We ran r²SCAN on Al12Hf35N25 [C2/m, no. 12] and found that its formation energy per atom is -1.45 eV per atom.